First-principles data

Compound	Symmetry	Case	Functional	Result
Pb3SrS4	R-3m, rhombohedral	uniaxially strained by -1% along [1-100]	HSE06 hybrid DFT	computed min. direct gap 1.461 eV; elastic strain energy 0.565 meV per atom; uniaxial normal stress (compression negative) -0.669 GPa
AgBaSeF	P4/nmm, tetragonal	uniaxially strained by +3% along [100]	M06-SX	computed min. direct gap 2.304 eV